First-principles data

According to DFT-HSE06, a substitutional hafnium impurity at the gallium site in gallium arsenide (GaAs) (charge 0, spin 1/2, about D2 symmetry, nucleus: Ga with 4 As at 2.45 to 2.46 Å, 4.04 Å from the atom with the most spin, mean of 4 alike) (remark: the isotropic part lacks core polarization) has a ⁶⁹Ga principal hyperfine coupling constant (smallest in magnitude) of 104 MHz, a gallium-69 hyperfine parameter along the principal axis of second-strongest coupling of 104 MHz and a ⁶⁹Ga principal hyperfine coupling constant (largest in magnitude) of 110 MHz.
According to DFT-HSE06, a complex of a substitutional beryllium impurity at the gallium site and a substitutional calcium impurity at the gallium site in gallium nitride (GaN) (charge -1, spin 1/2, about C1 symmetry, nucleus: Ga with 4 N at 1.91 to 1.98 Å, 1.98 Å from the atom with the most spin) (remark: the isotropic part lacks core polarization) has a ⁶⁹Ga principal hyperfine coupling constant (smallest in magnitude) of -79.8 MHz, a gallium-69 hyperfine parameter along the principal axis of second-strongest coupling of -84.7 MHz and a ⁶⁹Ga principal hyperfine coupling constant (largest in magnitude) of -90.1 MHz.
According to DFT-HSE06, a substitutional strontium impurity at the gallium site in beta-Ga2O3 in C2/m, monoclinic (charge +1, spin 1, on the Ga site with 6 O at a mean 2.00 Å, about Cs symmetry, nucleus: Ga with 6 O at 1.93 to 2.08 Å, 4.11 Å from the atom with the most spin, mean of 2 alike) (remark: a lower, rearranged state exists; the isotropic part lacks core polarization) has a ⁶⁹Ga principal hyperfine coupling constant (smallest in magnitude) of -13.7 MHz, a gallium-69 hyperfine parameter along the principal axis of second-strongest coupling of -17.0 MHz and a ⁶⁹Ga principal hyperfine coupling constant (largest in magnitude) of -17.2 MHz.